Simulation summary

α-cristobalite SiO2(101) with a single-silanol density of 4.9 nm⁻², band of the antisymmetric C-H stretch of CH3 bonded to N (the higher in wavenumber of 2 such; 6 modes per cell) at the reacting site after the step Zr-O-H* + Hf(NMe2)4 → Zr-O-Hf(NMe2)3* + HNMe2 (earlier: ZrCl4 binds at O-H and loses Cl as HCl, then H2O replaces the grafted group's Cl with OH, releasing HCl (three times)), lateral cell size 1.6 nm² / rev-vdW-DF2 (remark: not checked against measurements; the product may have lower forms) / IR intensity per cell with the field normal to the surface 22 km/mol